DFT results

Within r2SCAN meta-GGA, TaN (P-6m2) (WC-type structure, under a constant hydrostatic pressure of 4 GPa, in tension along [0001], other stresses relaxed, stress and strain counted from the hydrostatic state) (remark: past the first instability in r2SCAN) is found to have a Ta-N bond length (most elongated bond of this type) under a tensile strain of 17.5% of 2.367 Å, a Ta-N bond length (most elongated bond of this type) under a tensile strain of 20% of 2.391 Å, a Ta-N bond length (most elongated bond of this type) under a tensile strain of 22.5% of 2.417 Å, a Ta-N bond length (most elongated bond of this type) under a tensile strain of 25% of 2.442 Å, a Ta-N bond length (most elongated bond of this type) under a tensile strain of 27.5% of 2.469 Å and a Ta-N bond length (most elongated bond of this type) under a tensile strain of 30% of 2.496 Å.